## 3C-SiC (No. 216), Mn_{Si}, 3C polytype, charge -2, spin 5/2, about Td symmetry, nucleus: C with 3 Si at 1.82 Å and 1 Mn at 2.06 Å, 2.06 Å from the atom with the most spin, mean of 4 alike
DFT-HSE06 results
A_iso(¹³C): -6.89 MHz
dipolar part of the ¹³C hyperfine interaction, (A∥ − A_iso)/2: 1.07 MHz
net spin within the atom's Voronoi cell: 0.036 electrons
net s-electron spin within the atom's projector augmented-wave sphere: -0.005 electrons
spin-up minus spin-down p occupation in the atom's PAW sphere: -0.008 electrons

## HfF4 + SiH(CH3)3 → HfHF3 + SiF(CH3)3 TS (ligand exchange, gas phase), via the spin-singlet route
ωB97X-D3(BJ) results
distance between the Hf and F atoms of the bond being broken: 2.12 angstrom
Mayer bond order for the Hf-F bond being cleaved: 0.46
distance between the Si and H atoms of the bond being broken: 1.75 angstrom
Mayer bond order for the Si-H bond being cleaved: 0.41
forming Hf–H bond length: 1.95 angstrom
BO_Mayer(Hf–H) of the forming bond: 0.51

## pre-reactive complex of the abstraction RhH(CO)4 + H → Rh(CO)4 + H2 in the gas phase, 2S+1 = 2
ωB97X-D3(BJ) results
S_rel (298 K, 1 bar, separated reactants as zero): -42.6 J/(mol K)

## bare TiN(100) surface, surface Ti atom (bonded to 5 N and H; 0.1 Å below the adsorbate-free surface's top heavy atom; one of 2 alike) beside intact adsorbed SiH2, 0.86 nm⁻² coverage
r2SCAN+rVV10 results
minimum bond distance r_min(Ti–N): 2.05 angstrom
longest Ti–N bond: 2.19 angstrom
bond length d(Ti-H): 2.05 angstrom